First-principles data

crystal & symmetry & system & theory & result \\
\hline
SiGe & No. 194 & - & SevenNet-l3i5 (machine-learned potential) & average volume per atom 18.0 Å3/atom \\
Sn2CGe & No. 115 & - & GGA-PBE & formation enthalpy 0.63 eV per atom \\
MnSnNP & No. 156 & uniaxial [1-100] strain of +0.5% & GGA-PBEsol & N(E) within ~0.2 eV of E_F 0.511 states/eV per atom; average Fermi velocity 3.075 10⁵ m/s; near-E_F spin polarization -26.19 %; max. atomic spin moment m_s 2.010 Bohr magnetons; E(ε) − E(0) 0.115 meV atom⁻¹; uniaxial normal stress (compression negative) 0.474 GPa \\
ZrSSe & No. 156 & - & PET-OMat-S+D3(BJ) (machine-learned potential) & Hill shear modulus 27.09 GPa; Young's modulus E in the Hill approximation 66.41 GPa; c11 122.0 GPa; c12 29.66 GPa; c13 13.06 GPa; c33 48.85 GPa \\